amorphous SiO2 with 4.1 OH per nm², reaction [C5H7O2]* + MoO2Cl2 → Cl* + [C5H7O2]MoO2Cl* at a full inhibitor layer of acetylacetone (enol) (bound by Hacac → C5H7O2* + H*; 0.7 per nm²), 1.45 nm² cell by rev-vdW-DF2//r2SCAN+rVV10 (remark: not checked against measurements; one patch of a glass that a learned potential made; the slab has a lower form) -> apparent barrier (transition state vs. separated reactants) 0.57 eV, E_TS − E_IS, with the adsorbed state as initial state (IS) 1.38 eV, ΔE_rxn (separated reactants → adsorbed products) 0.53 eV
gaseous TiHCl, name: chlorohydridotitanium by binary-encounter-Bethe (BEB) theory on Hartree-Fock orbitals with an ωB97M-V threshold (remark: not checked against measurements; Hartree-Fock's electronic state may differ from DFT's) -> total electron impact ionisation cross-section at 70 eV 7.62 Å², total electron impact ionisation cross-section at 100 eV 7.31 Å², total electron impact ionisation cross-section at 200 eV 5.73 Å², total electron impact ionisation cross-section at 500 eV 3.36 Å², total electron impact ionisation cross-section at 1000 eV 2.03 Å²
Ru(CH2CHCH2)2* dissociation to Ru(CH2CHCH2)(CH2CHCH)* + H* at the (0001) surface of ruthenium by RPBE//rev-vdW-DF2 (remark: this method puts whole depositions too far uphill) -> surface reaction energy ΔE, each adsorbate in its own cell -0.53 eV
gas-phase dissociation B(NHMe)3⁺ → B(NHMe)2 + NHMe⁺ (rearranged) by ωB97M-V//ωB97X-D3(BJ) (remark: not checked against measurements) -> ΔE of dissociation at 0 K 3.04 eV
trigonal Al3Pt2 (P-3m1, trigonal), off-center substitutional Cl at the Al site, Wyckoff position 1a of Al by r2SCAN (remark: not checked against measurements) -> formation energy relative to the most stable Cl site in the extreme Pt-rich limit, where a native defect has zero formation energy 0.36 eV, formation energy relative to the most stable Cl site in the extreme Al-rich limit, where a native defect has zero formation energy 4.13 eV, defect formation energy relative to the lowest-energy Cl site, with chemical potentials halfway between their extremes 1.96 eV
amorphous indium gallium oxide with an atomic In:Ga ratio of 3:1, In atom (bonded to 6 O; 3.36 Å from the defect) at interstitial H (charge -1; as H on metal; nearest metals In at 1.9 Å, In at 2.0 Å, Ga at 3.0 Å, In at 3.1 Å and In at 3.4 Å) by HSE06 on r2SCAN geometries (remark: such values missed their lab check, which had only other elements; a learned potential made the glass; usually not the lowest form at this charge; includes a lasting rearrangement of the glass) -> ¹¹⁵In C_Q 61 MHz
hydrogenated amorphous silicon carbonitride (SiCN:H) with 21% H (modelled as Si46N32C26H28), one Ar atom, at one cell's bottleneck, in a ring of 6 Si, 3 C and 3 N atoms, centred 1.29 Å from the nearest atom of the undisturbed glass, closest contact Ar to H 1.98 Å by PBE0-D3(BJ) on r2SCAN+rVV10 geometries (remark: not checked against measurements; the glass is a bond-switching model) -> activation energy for permeation, from the gas phase to the top of the easiest path through the glass 4.58 eV, E_TS − E_min for diffusion (TS: highest point of the easiest path through the glass, min: lowest-energy site) 4.71 eV
InGaZnO4 in the amorphous state, H atom (neighbours Zn at 1.60 Å (which has 3 O), Zn at 1.86 Å (4 O); nearest O at 2.62 and 2.88 Å) at an O vacancy holding one H (charge -1; as H on metal; the missing O was bonded to 1 Ga and 3 Zn; nearest metals Zn at 1.8 Å, Zn at 1.9 Å, Zn at 2.0 Å, Ga at 3.0 Å and In at 3.3 Å) by LAK on r2SCAN geometries (remark: such values missed their lab check, which had only other elements; a learned potential made the glass; it may ionize in a larger cell; metals trap two of the electrons, and in HSE06 such forms are almost never as stable as charge +1) -> nuclear quadrupole coupling constant C_Q of ²H 0.052 MHz, quadrupolar asymmetry parameter η_Q 0.43
single gas-phase pair of neutral He and Ta atoms, lowest electronic state found, spin-unrestricted by scalar-relativistic Hartree-Fock (remark: unlike r2SCAN's) -> number of excess majority-spin electrons at a distance of 0.45 Å 5, number of excess majority-spin electrons at a distance of 1.3 Å 5, number of excess majority-spin electrons at a distance of 1.4 Å 5, number of excess majority-spin electrons at a distance of 1.5 Å 5, number of excess majority-spin electrons at a distance of 2 Å 5, number of excess majority-spin electrons at a distance of 2.2 Å 5
amorphous indium gallium oxide with an atomic In:Ga ratio of 1:1, O atom (neighbours Ga at 1.85 Å (which has 5 O), In at 2.02 Å (6 O), In at 2.22 Å (6 O)), defect-free, quenched sample 2, 1 eV broadening, energy scale calibrated to ZnO's measured peak by LAK with a full core hole on r2SCAN geometries (remark: such values missed their lab check; a learned potential made the glass) -> oxygen K-edge absorption peak energy (5th of 5 peaks) 546.3 eV
the transition state of the gas-phase ligand exchange MoF6 + SiH2I2 → MoF5I + SiH2FI, singlet path by ωB97X-D3(BJ) -> r(Si–F) for the bond being formed 1.77 Å, Mayer bond order of the forming Si-F bond 0.64
C (Fd-3m), in uniaxial strain normal to (110), lateral lattice held by RPBE (remark: past the first instability in r2SCAN) -> tensile Cauchy stress σ at a strain of 21% 108.1 GPa, tensile Cauchy stress σ at a strain of 24% 108.9 GPa, tensile Cauchy stress σ at a strain of 27% 107.1 GPa, tensile Cauchy stress σ at a strain of 30% 102.5 GPa
HgPd5P (P4/mmm), r2SCAN structure by r2SCAN + spin-orbit coupling -> average carrier speed at the Fermi level 6.51 ×10⁵ m/s
beta-SiC, ruthenium replacing carbon (RuC), neutral, 1e20 defects/cm³, 300 K, relaxation-time approximation by r2SCAN + T-matrix and Boltzmann transport (remark: this method missed its lab check; may not be converged in the phonon mesh) -> phonon frequency f_50 at 50% of the accumulated κ_ph 3.7 THz, phonon mean free path at 50% cumulative thermal conductivity 360 nm
substitutional platinum impurity on a host site 2.2 Å below the stepped (211) face of rhodium by BEEF-vdW on rescaled rev-vdW-DF2 geometries (remark: the same calculation in rev-vdW-DF2 missed its lab check on pure metals) -> Pt-for-Rh substitution energy vs. solid platinum and rhodium -0.03 eV, solute segregation energy (zero at the corresponding site 4.5 Å deep, negative where this site is more stable) 0.01 eV
Mo(110), with half a layer of O in threefold hollows (2×1), C atom (bonded to 2 H and C, and to 2 Mo of the surface) of intact adsorbed C2H4, coverage 0.89 per nm² by PBEsol ΔSCF on r2SCAN+rVV10 geometries (remark: a bond of the surface opens) -> Fermi-referenced C 1s XPS binding energy calibrated to a single measured peak 283.90 eV